Simulation summary

| formula | symmetry | functional | B0 [GPa] |
|---|---|---|---|
| Ag₂Rb₂SeTe | P6̄m2, no. 187 | PBEsol | 29 |
| CsKH2 | R3m | MACE-MPA-0 (machine-learned potential) | 17 |
| Ag₂Ti | P6/mmm, no. 191 | EAM (force field) | 116 |
| InSr₂Si | Amm2, no. 38 | PBEsol | 38 |
| SnNi₄Gd | Cmmm, no. 65 | PET-OMat-S (machine-learned potential) | 127 |
| Fe₂RuIrSr₂Si₄ | C222, no. 21 | PBEsol | 95 |
| InSc₂YN₄ | I4̄m2, no. 119 | PBEsol | 188 |
| BeRbP | P6̄m2, no. 187 | PET-OMAD-S (machine-learned potential) | 42 |
| GaLa₃O | Pm3̄m, no. 221 | PBEsol | 75 |
| PdAgCo₈ | C2/m, no. 12 | EAM (force field) | 168 |
| GeSi2 | C2/m | PET-OMAD-S (machine-learned potential) | 80 |
| MoW₂TaP₄ | Amm2, no. 38 | PBEsol | 242 |
| Hf₂KN₃ | P3̄m1, no. 164 | PBEsol | 146 |
| Zn7S3Te4 | Imm2 | PBEsol | 58 |
| WLu₆S₁₂ | R3̄, no. 148 | SevenNet-0 (machine-learned potential) | 66 |
| Ag₂SrSe₂ | I4/mmm, no. 139 | SevenNet-0 (machine-learned potential) | 50 |